BaMnPbBi (space group Imm2), +2.4% uniaxial strain along [001]; PBEsol; mean density of states in a window of roughly ±0.2 eV centred on E_F 0.596 states/eV per atom; highest spin magnetic moment among all atomic sites 3.956 μ_B
FeNi7 (space group Cmmm), -2.4% uniaxial strain along [001]; PBEsol; mean density of states in a window of roughly ±0.2 eV centred on E_F 1.245 states/eV per atom; spin polarization near the Fermi level -73.00 %; highest spin magnetic moment among all atomic sites 2.730 μ_B; E(ε) − E(0) 6.207 meV/atom; σ_uniaxial (tensile > 0) -8.102 GPa
Bi2RuAlO6 (space group P4/mmm); SCAN; mean density of states in a window of roughly ±0.2 eV centred on E_F 0.469 states/eV per atom
cubic RuTi (space group Pm-3m, no. 221), on the lattice of RuAl; r2SCAN; mean density of states in a window of roughly ±0.2 eV centred on E_F 0.226 states/eV per atom; average band velocity magnitude at E_F 8.200 10⁵ m/s; G_H 148.3 GPa; Young's modulus (Voigt–Reuss–Hill average) 386.2 GPa; elastic tensor component C11 592.3 GPa; elastic tensor component C12 192.8 GPa